Cd2MgSeTe2 [No. 44] by PBEsol -> formation enthalpy -0.61 eV atom⁻¹
Sc3ZnAl2 [No. 123] by PBEsol -> formation enthalpy -0.45 eV atom⁻¹